{"compound": "amorphous InGaZnO4", "system": "In atom (bonded to 5 O; 3.04 Å from the defect) at interstitial H (charge +1; as a hydroxyl; nearest metals Ga at 2.4 Å, In at 2.5 Å, In at 2.7 Å, In at 2.9 Å and In at 3.0 Å)", "method": "HSE06 on r2SCAN geometries", "remark": "such values missed their lab check, which had only other elements; a learned potential made the glass; the sign means little, as η is near 1", "C_Q (e²qQ/h) of ¹¹⁵In [MHz]": -170}